Crystal & Symmetry & Functional & Remark & Result & experimental value \\
\hline
S₈SnTiV₂ & #10 & BEEF-vdW & doubtful: it relaxed to a cell whose proportions differ from the given one's by over 8% & net moment 0.2 μB/atom & - \\
Zr4S6SeTe & P3m1 & HSE06 hybrid DFT & - & density of states within about 0.4 eV of the Fermi level 0.181 states/eV per atom & - \\
La3V2O7 & I4/mmm & CHGNet 0.3.0 (machine-learned potential) & not the ground state; without LO-TO splitting & top optical phonon 580 cm-1 & - \\
cubic Laves phase Co₂Sc & - & r2SCAN meta-GGA & - & computed band gap 0.0 eV & band gap = 0 eV (MgCu2 type, a metal, no gap) \\